Simulation summary

Calculations on orthorhombic Al3InP3Sb [Pmm2] ((001)-plane biaxial strain: +3%, cell clamped out of plane) with hybrid DFT (HSE06) (remark: without LO-TO splitting) yield a highest optical phonon frequency at Γ of 406 cm⁻¹.

With hybrid DFT (HSE06), we obtain for delta′-Ti2N [I41/amd] (-3% biaxial strain in the (100) plane) an electronic DOS in a window of about ±0.2 eV centered on the Fermi energy of 0.315 states/eV per atom, a strain energy E_s of 31.20 meV/atom and an average in-plane stress (tensile positive) of -13.56 GPa.